First-principles data

## free-standing (100) film of 6 cation layers cut from body-centred tetragonal (P42/mnm) AlN, indexed on a 5.3 × 5.3 × 3.1 Å cell, 2×1 cell, with 2 H2O taken up on each face per 33 Å² cell
r2SCAN+rVV10 results
remark: this method missed its lab check
surface energy per unit area (mean of both faces, relative to the crystal and free H2O at 0 K): -0.91 J/m²
adsorption energy per H<sub>2</sub>O relative to the bare film (negative if favorable): -2.906 eV

## slab model of the antipolar orthorhombic Pbca Hf<sub>0.5</sub>Zr<sub>0.5</sub>O<sub>2</sub> (001) surface (free-standing, 6 cation layers), indexed on a 10.0 × 5.2 × 5.1 Å cell, Hf and Zr in alternate planes, bare
PBEsol on r2SCAN+rVV10 geometries results
remark: not checked against measurements; it may have no barrier to the lower form; only metastable
surface energy per unit area (mean of both faces): 1.77 J/m²
energy above the bulk monoclinic (P21/c) polymorph: 524.9 meV per cation
absolute difference in E<sub>vac</sub> between the top and bottom surfaces: 0.00 eV